Rb2Po2O5 [Pba2, no. 32] by HSE06 with spin-orbit coupling -> Rashba spin-orbit coupling parameter at the bottom of the conduction band in HSE06 2.21 eV Å, fraction of the CBM spin texture along a single axis (HSE06) 86 %, overall single-axis fraction of the CBM spin texture (HSE06) 60 %, valley splitting at the valence band maximum (HSE06) 0.000 meV, difference between the minimum direct gap and the fundamental gap (HSE06+SOC) 0.01 eV